Relaxed structures from a DFT study of Cr on Si's site at the 90° Shockley partial in Si (Fd-3m)

They can include metastable forms and reference structures, such as a clean host or a free molecule. Learned potentials proposed many of the starting structures, and made any amorphous part.

The defect in the dipole's cell (CrSi575, charge +1, net moment 3.1 μB), relaxed in r2SCAN:
576
Lattice="18.8602 -18.9094 0.0129 21.0645 18.9094 -0.0214 0 0 15.3992" pbc="T T T"
Si 19.634 -16.152 0.031
Si 21.825 -15.356 0.027
Si 15.066 -12.991 0.022
Si 21.731 -12.999 0.017
Si 17.289 -12.202 0.022
Si 23.918 -12.177 0.011
Si 10.551 -9.861 0.02
Si 17.259 -9.835 0.015
Si 23.887 -9.838 0.003
Si 19.485 -9.055 0.01
Si 19.516 -6.692 0.007
Si 8.258 -5.885 0.015
Si 15.071 -5.892 0.005
Si 21.745 -5.91 -0.001
Si 34.735 -3.565 0.041
Si 8.182 -3.512 0.005
Si 15.172 -3.526 0.003
Si 3.67 -2.762 0.03
Si 17.447 -2.753 0
Si 17.755 -0.403 0.009
Si 34.001 2.733 0.028
Si 7.342 2.785 0.005
Si 20.275 2.75 -0.001
Si 13.751 2.894 0.013
Si 29.4 3.379 0.036
Si 22.527 3.54 -0.003
Si 15.96 3.61 0.001
Si 36.219 3.552 0.014
Si 29.386 5.796 0.026
Si 16.017 5.947 0.004
Si 22.627 5.901 0
Si 31.619 6.648 0.007
Si 18.228 6.717 -0.001
Si 24.873 6.671 0.003
Si 24.897 9.04 0.004
Si 18.242 9.067 0.007
Si 13.838 9.844 0.017
Si 27.133 9.82 0.016
Si 20.453 9.852 0
Si 13.797 12.183 0.045
Si 20.411 12.211 0.005
Si 27.103 12.198 0.007
Si 15.982 12.993 0.017
Si 22.624 12.993 0.003
Si 22.521 15.353 0.008
Si 18.055 16.152 0.023
Si 30.457 -2.656 0.064
Si 3.338 -0.403 0.094
Si 36.564 -0.405 0.063
Cr 29.592 -0.3 0.133
Si 1.071 0.394 0.05
Si 7.629 0.423 0.08
Si 34.282 0.368 0.082
Si 13.356 0.612 0.26
Si 11.141 0.613 1.255
Si 11.72 -3.424 1.809
Si 23.359 0.383 1.847
Si 10.583 2.864 1.759
Si 18.417 -12.989 1.945
Si 25.023 -12.966 1.923
Si 13.919 -12.225 1.949
Si 20.626 -12.206 1.94
Si 13.903 -9.841 1.936
Si 20.589 -9.85 1.933
Si 27.184 -9.825 1.9
Si 22.797 -9.061 1.931
Si 29.404 -9.1 1.919
Si 9.434 -9.04 1.947
Si 16.14 -9.05 1.942
Si 29.389 -6.781 1.917
Si 16.171 -6.676 1.942
Si 22.819 -6.713 1.926
Si 9.435 -6.636 1.935
Si 25.033 -5.951 1.914
Si 18.418 -5.902 1.934
Si 11.687 -5.822 1.873
Si 25.11 -3.61 1.916
Si 18.525 -3.538 1.935
Si 27.325 -2.888 1.917
Si 20.778 -2.751 1.92
Si 14.059 -2.699 1.907
Si 27.754 -0.585 1.867
Si 21.076 -0.401 1.903
Si 37.688 0.411 1.941
Si 23.647 2.734 1.905
Si 4.074 2.756 1.942
Si 16.975 2.76 1.93
Si 19.202 3.549 1.924
Si 25.944 3.477 1.901
Si 6.228 3.601 1.909
Si 12.718 3.729 1.917
Si 19.301 5.907 1.924
Si 26.005 5.857 1.913
Si 32.75 5.851 1.936
Si 12.737 6.036 1.925
Si 14.949 6.749 1.927
Si 21.527 6.697 1.922
Si 8.343 6.761 1.859
Si 28.275 9.017 1.937
Si 14.944 9.08 1.935
Si 21.555 9.059 1.926
Si 23.782 9.842 1.926
Si 17.144 9.862 1.928
Si 17.097 12.209 1.932
Si 23.751 12.208 1.93
Si 19.295 12.996 1.93
Si 25.976 13.003 1.931
Si 19.185 15.349 1.931
Si 21.379 16.144 1.929
Si 21.062 18.503 1.939
Si 16.315 -16.137 1.958
Si 18.521 -15.346 1.955
Si 31.55 -5.921 1.969
Si 31.464 -3.567 1.987
Si 4.826 -3.539 1.957
Si 33.635 -2.769 1.972
Si 7.052 -2.71 1.962
Si 33.093 -0.459 1.99
Si 14.537 -0.372 2.007
Si 4.471 0.409 2.013
Si 16.756 0.404 1.954
Si 30.552 2.577 1.995
Si 32.803 3.461 1.951
Si 28.268 6.612 1.952
Si 6.786 -0.344 2.114
Si 30.633 0.177 2.356
Si 11.238 -0.343 3.465
Si 26.646 0.344 3.71
Si 9.473 3.677 3.695
Si 26.089 -9.081 3.835
Si 26.091 -6.754 3.843
Si 12.793 -6.626 3.829
Si 28.307 -6.055 3.847
Si 21.747 -5.906 3.849
Si 28.324 -3.75 3.849
Si 21.855 -3.548 3.843
Si 24.085 -2.767 3.831
Si 10.658 -2.649 3.757
Si 24.387 -0.418 3.777
Si 36.615 -0.401 3.846
Si 34.345 0.388 3.805
Si 27.046 2.679 3.839
Si 13.692 2.783 3.823
Si 20.286 2.751 3.844
Si 22.541 3.536 3.829
Si 15.908 3.558 3.849
Si 15.994 5.912 3.85
Si 22.638 5.902 3.839
Si 9.452 6.002 3.761
Si 18.21 6.695 3.846
Si 24.886 6.675 3.834
Si 11.646 6.771 3.846
Si 18.232 9.048 3.847
Si 11.637 9.091 3.85
Si 24.914 9.054 3.843
Si 27.145 12.247 3.85
Si 19.642 -16.146 3.881
Si 21.832 -15.348 3.878
Si 15.077 -12.989 3.872
Si 21.731 -12.996 3.866
Si 17.298 -12.201 3.871
Si 23.926 -12.202 3.858
Si 10.549 -9.863 3.871
Si 23.888 -9.858 3.853
Si 17.267 -9.837 3.863
Si 19.491 -9.056 3.859
Si 12.778 -9.024 3.853
Si 19.523 -6.695 3.855
Si 15.055 -5.865 3.864
Si 8.32 -5.804 3.868
Si 34.765 -3.572 3.873
Si 15.13 -3.489 3.868
Si 8.307 -3.39 3.86
Si 3.646 -2.77 3.873
Si 17.425 -2.739 3.86
Si 3.322 -0.409 3.882
Si 17.737 -0.389 3.913
Si 1.087 0.402 3.865
Si 13.438 0.425 3.899
Si 20.012 0.398 3.856
Si 34.02 2.744 3.866
Si 7.297 2.888 3.86
Si 29.393 3.353 3.922
Si 36.236 3.558 3.862
Si 29.386 5.778 3.889
Si 31.618 6.645 3.864
Si 20.443 9.841 3.851
Si 13.842 9.855 3.853
Si 27.154 9.852 3.851
Si 13.808 12.191 3.862
Si 20.404 12.199 3.853
Si 15.997 12.989 3.857
Si 22.614 12.984 3.852
Si 22.505 15.342 3.852
Si 18.08 16.152 3.852
Si 30.455 -2.875 4.008
Si 7.7 0.597 4.129
Si 29.999 -0.618 4.55
Si 9.906 0.602 5.127
Si 27.755 -0.605 5.509
Si 10.449 2.846 5.628
Si 11.709 -3.431 5.742
Si 27.315 -2.886 5.749
Si 23.35 0.394 5.721
Si 25.907 3.507 5.746
Si 8.358 6.739 5.712
Si 16.311 -16.143 5.813
Si 18.518 -15.351 5.81
Si 18.417 -12.991 5.799
Si 25.022 -12.952 5.797
Si 13.945 -12.197 5.795
Si 20.626 -12.206 5.794
Si 13.916 -9.822 5.777
Si 20.589 -9.849 5.787
Si 27.194 -9.838 5.755
Si 22.798 -9.06 5.777
Si 29.401 -9.073 5.787
Si 9.429 -9.043 5.794
Si 16.151 -9.042 5.785
Si 29.398 -6.751 5.793
Si 16.181 -6.675 5.779
Si 22.82 -6.711 5.775
Si 9.431 -6.643 5.791
Si 31.601 -5.998 5.83
Si 18.425 -5.902 5.777
Si 25.032 -5.942 5.765
Si 11.679 -5.828 5.767
Si 4.81 -3.555 5.789
Si 25.102 -3.603 5.763
Si 18.535 -3.542 5.773
Si 33.703 -2.781 5.808
Si 7.021 -2.711 5.777
Si 14.02 -2.693 5.816
Si 20.786 -2.749 5.766
Si 21.098 -0.401 5.762
Si 33.469 -0.413 5.793
Si 4.31 0.402 5.836
Si 16.603 0.411 5.838
Si 37.718 0.407 5.766
Si 23.628 2.746 5.756
Si 4.077 2.768 5.791
Si 16.964 2.756 5.777
Si 19.2 3.542 5.766
Si 32.871 3.522 5.808
Si 6.237 3.622 5.804
Si 12.664 3.581 5.75
Si 12.706 5.926 5.756
Si 19.3 5.903 5.77
Si 25.989 5.878 5.762
Si 32.789 5.893 5.788
Si 28.247 6.641 5.782
Si 14.914 6.71 5.769
Si 21.53 6.687 5.765
Si 21.555 9.05 5.772
Si 28.265 9.034 5.776
Si 14.927 9.055 5.776
Si 17.137 9.831 5.77
Si 23.782 9.829 5.77
Si 17.103 12.177 5.768
Si 23.746 12.196 5.773
Si 19.296 12.99 5.777
Si 25.968 12.989 5.773
Si 19.194 15.347 5.777
Si 21.39 16.144 5.779
Si 21.11 18.511 5.779
Si 31.579 -3.678 5.877
Si 6.521 -0.377 5.89
Si 14.278 -0.333 5.944
Si 30.658 2.665 5.881
Si 31.286 0.368 6.204
Si 9.809 -0.376 7.316
Si 26.77 0.334 7.504
Si 10.404 -2.682 7.601
Si 24.459 -0.411 7.612
Si 27.036 2.692 7.65
Si 9.467 3.667 7.588
Si 9.443 5.989 7.639
Si 19.643 -16.149 7.736
Si 21.833 -15.351 7.73
Si 15.073 -12.988 7.726
Si 21.738 -12.992 7.719
Si 17.295 -12.198 7.725
Si 23.925 -12.167 7.712
Si 10.549 -9.858 7.721
Si 17.262 -9.832 7.716
Si 23.898 -9.824 7.705
Si 19.488 -9.051 7.711
Si 12.785 -9.046 7.703
Si 26.106 -9.045 7.678
Si 12.814 -6.661 7.678
Si 19.519 -6.689 7.707
Si 26.127 -6.705 7.689
Si 8.255 -5.883 7.715
Si 15.07 -5.891 7.705
Si 21.746 -5.902 7.699
Si 28.338 -5.938 7.708
Si 28.386 -3.592 7.712
Si 34.802 -3.629 7.704
Si 8.178 -3.511 7.705
Si 15.171 -3.525 7.702
Si 21.855 -3.541 7.695
Si 3.67 -2.764 7.731
Si 17.446 -2.751 7.697
Si 24.089 -2.754 7.681
Si 17.762 -0.402 7.702
Si 36.73 -0.406 7.715
Si 20.009 0.399 7.675
Si 34.526 0.377 7.697
Si 34.023 2.714 7.738
Si 7.34 2.784 7.706
Si 20.276 2.752 7.693
Si 13.753 2.893 7.711
Si 29.341 3.44 7.718
Si 22.529 3.538 7.685
Si 15.961 3.614 7.698
Si 36.231 3.557 7.725
Si 29.367 5.833 7.708
Si 22.627 5.899 7.694
Si 16.016 5.954 7.698
Si 11.648 6.733 7.677
Si 18.229 6.717 7.696
Si 24.874 6.667 7.692
Si 31.612 6.652 7.706
Si 24.896 9.038 7.699
Si 11.644 9.054 7.682
Si 18.243 9.066 7.701
Si 13.85 9.821 7.713
Si 20.454 9.849 7.699
Si 27.131 9.819 7.705
Si 13.826 12.151 7.741
Si 20.412 12.206 7.703
Si 27.1 12.198 7.702
Si 16.017 12.945 7.697
Si 22.625 12.99 7.702
Si 22.522 15.35 7.706
Si 18.1 16.137 7.709
Si 30.598 -2.858 7.833
Si 3.345 -0.404 7.8
Si 1.086 0.396 7.762
Si 7.622 0.421 7.782
Si 13.359 0.611 7.959
Si 31.157 -0.622 8.353
Si 11.143 0.611 8.953
Si 33.326 -0.606 9.437
Si 11.72 -3.422 9.508
Si 27.589 -0.433 9.542
Si 23.34 0.389 9.548
Si 10.585 2.861 9.459
Si 18.421 -12.988 9.647
Si 25.023 -12.968 9.623
Si 13.896 -12.25 9.646
Si 20.629 -12.201 9.641
Si 13.892 -9.857 9.634
Si 20.595 -9.843 9.633
Si 27.185 -9.83 9.599
Si 16.131 -9.059 9.642
Si 29.403 -9.106 9.615
Si 9.43 -9.037 9.646
Si 22.803 -9.047 9.629
Si 29.396 -6.787 9.617
Si 16.166 -6.682 9.641
Si 22.831 -6.696 9.623
Si 9.433 -6.633 9.635
Si 18.412 -5.905 9.632
Si 25.045 -5.916 9.611
Si 11.686 -5.82 9.572
Si 25.136 -3.564 9.608
Si 18.52 -3.539 9.633
Si 33.742 -2.898 9.647
Si 27.35 -2.792 9.631
Si 14.06 -2.697 9.606
Si 20.771 -2.75 9.617
Si 21.065 -0.398 9.603
Si 23.632 2.739 9.605
Si 4.074 2.755 9.645
Si 16.979 2.764 9.628
Si 32.733 3.39 9.642
Si 25.922 3.488 9.598
Si 6.228 3.599 9.61
Si 19.208 3.55 9.624
Si 12.72 3.725 9.616
Si 32.721 5.806 9.628
Si 19.302 5.909 9.625
Si 25.995 5.865 9.613
Si 12.74 6.031 9.624
Si 28.253 6.634 9.646
Si 14.952 6.744 9.63
Si 21.53 6.693 9.622
Si 8.343 6.757 9.558
Si 28.267 9.031 9.633
Si 14.95 9.073 9.643
Si 21.554 9.056 9.628
Si 23.783 9.837 9.627
Si 17.151 9.852 9.631
Si 17.108 12.196 9.638
Si 23.748 12.205 9.632
Si 19.302 12.99 9.633
Si 25.975 12.998 9.632
Si 19.196 15.341 9.638
Si 21.386 16.141 9.634
Si 16.323 -16.143 9.663
Si 18.525 -15.346 9.659
Si 31.591 -6.028 9.7
Si 4.822 -3.542 9.661
Si 7.048 -2.711 9.665
Si 14.544 -0.37 9.705
Si 4.463 0.406 9.726
Si 16.766 0.406 9.651
Si 37.706 0.405 9.666
Si 30.381 2.657 9.7
Si 21.074 18.501 9.657
Si 31.574 -3.711 9.753
Si 6.78 -0.346 9.819
Si 29.771 0.356 9.912
Si 11.242 -0.343 11.163
Si 9.473 3.674 11.394
Si 26.086 -9.082 11.529
Si 26.086 -6.755 11.534
Si 12.792 -6.628 11.527
Si 28.3 -6.053 11.534
Si 21.741 -5.908 11.545
Si 28.323 -3.746 11.532
Si 21.846 -3.551 11.537
Si 24.071 -2.764 11.526
Si 10.658 -2.648 11.457
Si 24.319 -0.41 11.511
Si 36.541 -0.413 11.53
Si 34.232 0.335 11.463
Si 26.538 0.372 11.467
Si 33.979 2.704 11.546
Si 13.695 2.782 11.524
Si 20.288 2.751 11.549
Si 22.542 3.535 11.539
Si 22.638 5.901 11.545
Si 9.452 5.998 11.46
Si 24.887 6.672 11.544
Si 11.646 6.763 11.543
Si 11.638 9.081 11.546
Si 24.914 9.051 11.549
Si 19.64 -16.15 11.586
Si 21.829 -15.35 11.58
Si 15.06 -13.009 11.567
Si 21.729 -12.998 11.566
Si 17.284 -12.214 11.568
Si 23.924 -12.204 11.557
Si 10.547 -9.866 11.566
Si 23.885 -9.86 11.55
Si 17.259 -9.848 11.561
Si 19.484 -9.062 11.556
Si 12.775 -9.027 11.55
Si 19.517 -6.7 11.552
Si 15.054 -5.867 11.563
Si 8.32 -5.805 11.569
Si 34.79 -3.606 11.607
Si 15.13 -3.489 11.567
Si 8.306 -3.39 11.56
Si 3.642 -2.772 11.579
Si 17.425 -2.738 11.56
Si 3.308 -0.413 11.599
Si 17.739 -0.389 11.616
Si 1.064 0.396 11.596
Si 13.442 0.425 11.598
Si 20.016 0.398 11.565
Si 26.998 2.701 11.558
Si 7.298 2.885 11.56
Si 29.322 3.437 11.644
Si 36.203 3.533 11.551
Si 15.911 3.558 11.551
Si 29.358 5.829 11.598
Si 15.996 5.911 11.555
Si 31.608 6.64 11.557
Si 18.211 6.697 11.552
Si 18.231 9.052 11.559
Si 13.85 9.827 11.575
Si 20.443 9.841 11.556
Si 27.153 9.85 11.558
Si 13.823 12.153 11.61
Si 20.401 12.2 11.563
Si 27.145 12.245 11.553
Si 16.005 12.963 11.572
Si 22.612 12.983 11.557
Si 22.5 15.342 11.562
Si 18.085 16.15 11.561
Si 30.46 -2.886 11.664
Si 7.703 0.595 11.83
Si 29.933 -0.618 12.05
Si 9.91 0.601 12.826
Si 27.757 -0.652 13.187
Si 10.451 2.846 13.328
Si 27.19 -9.842 13.45
Si 25.081 -3.622 13.448
Si 11.71 -3.432 13.441
Si 27.291 -2.929 13.443
Si 8.357 6.736 13.408
Si 16.285 -16.154 13.505
Si 18.499 -15.363 13.505
Si 18.405 -13.002 13.496
Si 25.021 -12.954 13.495
Si 13.932 -12.209 13.489
Si 20.616 -12.216 13.491
Si 20.581 -9.858 13.484
Si 13.91 -9.831 13.474
Si 22.789 -9.07 13.474
Si 29.398 -9.082 13.478
Si 9.43 -9.046 13.493
Si 16.146 -9.048 13.483
Si 29.388 -6.764 13.479
Si 16.178 -6.68 13.477
Si 22.808 -6.722 13.47
Si 9.433 -6.645 13.49
Si 25.018 -5.958 13.457
Si 31.574 -5.965 13.535
Si 18.423 -5.906 13.476
Si 11.68 -5.829 13.466
Si 4.811 -3.556 13.491
Si 18.533 -3.545 13.473
Si 20.784 -2.753 13.467
Si 33.656 -2.79 13.503
Si 7.023 -2.712 13.478
Si 14.021 -2.693 13.516
Si 21.087 -0.404 13.485
Si 33.355 -0.438 13.494
Si 4.314 0.402 13.537
Si 16.602 0.41 13.54
Si 23.337 0.394 13.463
Si 37.6 0.386 13.493
Si 30.619 2.638 13.521
Si 23.625 2.745 13.477
Si 4.077 2.766 13.491
Si 16.964 2.754 13.479
Si 19.2 3.541 13.47
Si 25.905 3.506 13.481
Si 32.839 3.5 13.49
Si 6.237 3.62 13.503
Si 12.664 3.581 13.45
Si 12.706 5.926 13.457
Si 19.3 5.903 13.474
Si 25.989 5.878 13.481
Si 32.775 5.876 13.479
Si 28.245 6.645 13.512
Si 14.916 6.703 13.479
Si 21.53 6.687 13.47
Si 14.929 9.046 13.496
Si 21.555 9.05 13.476
Si 28.264 9.037 13.491
Si 17.133 9.839 13.486
Si 23.782 9.829 13.474
Si 17.093 12.189 13.5
Si 23.746 12.196 13.476
Si 19.287 12.998 13.487
Si 25.969 12.987 13.477
Si 19.179 15.358 13.496
Si 21.377 16.147 13.491
Si 21.036 18.506 13.497
Si 31.504 -3.631 13.599
Si 6.524 -0.378 13.592
Si 14.277 -0.333 13.644
Si 31.152 0.309 13.75
Si 9.814 -0.376 15.014
Si 26.837 0.291 15.249
Si 10.407 -2.683 15.3
Si 24.488 -0.443 15.331
Si 9.468 3.67 15.287
Si 9.442 5.993 15.338
Si 26.094 -9.065 15.374
Si 12.787 -9.047 15.401
Si 12.815 -6.662 15.377
Si 26.101 -6.732 15.382
Si 28.312 -5.995 15.396
Si 28.365 -3.671 15.388
Si 21.852 -3.549 15.396
Si 24.092 -2.78 15.382
Si 19.998 0.399 15.387
Si 27.077 2.665 15.368
Si 11.647 6.737 15.376
Si 11.639 9.06 15.381
